{"compound": "PdCuAgAu", "space_group": "P4mm", "method": "r²SCAN", "L* (CIELAB colour)": 84, "a*": 1, "b*": 7, "CIELAB chroma C*": 7}
{"compound": "YFeGa5", "space_group": "P4/mmm", "method": "r²SCAN", "remark": "metallic, and in good metals electrons carry most of the heat", "bulk/shear modulus ratio": 1.47, "vl [km/s]": 4.89, "shear-wave speed cs [km/s]": 2.92, "mean acoustic wave velocity [km/s]": 3.23, "TD [K]": 371, "κL,min [W/m-K]": 0.89}
{"compound": "AlGaSc", "space_group": "Immm, No. 71", "method": "r²SCAN", "⟨q_Bader⟩(Sc) [e]": 1.37, "⟨q_Bader⟩(Ga) [e]": -1.60, "⟨q_Bader⟩(Al) [e]": 0.23}
{"compound": "Mg8Ir2Zn", "space_group": "C2/m", "method": "r²SCAN", "optical dielectric constant (real part, 633 nm)": -8.2, "imaginary part of the dielectric function at 633 nm": 25}